## orthorhombic Mg₃ZnS₂Te₂ (space group #25)
PET-MAD-S 1.6 (machine-learned potential) results
formation energy per atom: -1.18 eV per atom

## orthorhombic TaNbN₂ (space group #25), 1 + 1 superlattice
SevenNet-0 (machine-learned potential) results
formation energy per atom: -0.94 eV per atom

## hexagonal FrZnAs (space group #187)
r2SCAN+SOC results
formation energy per atom: -0.52 eV per atom

## cubic CaCuBi (space group #216)
PET-OMAD-S (machine-learned potential) results
formation energy per atom: -0.50 eV per atom